compound; space group; case; theory; Eg (HSE06, α = 10%) [eV]
Cu2 Se3 Sn1 Te1 Zn1; Cm; share: 10; HSE06 with 10% exact exchange; 0.00